First-principles data

| formula | symmetry | functional | atomic volume [Å^3/atom] |
|---|---|---|---|
| InAu2Sb3 | P3m1 | PET-OMat-S (machine-learned potential) | 31.0 |